Simulation summary

With r2SCAN+U shifted to the HSE06 gap, we obtain for Ni3CoF8 [C222, no. 21] a direct optical absorption onset E_onset at 1 μm⁻¹ of 5.20 eV, a calculated absorption onset energy minus bandgap of 0.19 eV, a direct optical absorption onset E_onset at 10 μm⁻¹ of 6.62 eV, a coefficient of direct absorption for 589 nm light of 0.00 per μm and an ideal solar conversion efficiency of a 0.5 micron thick PV cell without phonon-assisted absorption of 0.0 %.

Calculations on TaNbO5 [P21/c] with r2SCAN shifted to the HSE06 gap yield a direct optical absorption onset E_onset at 1 μm⁻¹ of 4.24 eV, a calculated absorption onset energy minus bandgap of 0.14 eV, a direct optical absorption onset E_onset at 10 μm⁻¹ of 4.74 eV, a coefficient of direct absorption for 589 nm light of 0.00 per μm and an ideal solar conversion efficiency of a 0.5 micron thick PV cell without phonon-assisted absorption of 0.0 %.

With r2SCAN shifted to the HSE06 gap, we obtain for olivine LiInGeO4 a direct optical absorption onset E_onset at 1 μm⁻¹ of 4.50 eV, a calculated absorption onset energy minus bandgap of 0.24 eV, a direct optical absorption onset E_onset at 10 μm⁻¹ of 5.32 eV, a coefficient of direct absorption for 589 nm light of 0.00 per μm and an ideal solar conversion efficiency of a 0.5 micron thick PV cell without phonon-assisted absorption of 0.0 %.

Calculations on TlAgAu2F8 [I-4, no. 82] with r2SCAN shifted to the HSE06 gap yield a direct optical absorption onset E_onset at 1 μm⁻¹ of 3.04 eV, a calculated absorption onset energy minus bandgap of 0.02 eV, a direct optical absorption onset E_onset at 10 μm⁻¹ of 3.06 eV, a coefficient of direct absorption for 589 nm light of 0.00 per μm and an ideal solar conversion efficiency of a 0.5 micron thick PV cell without phonon-assisted absorption of 4.1 %.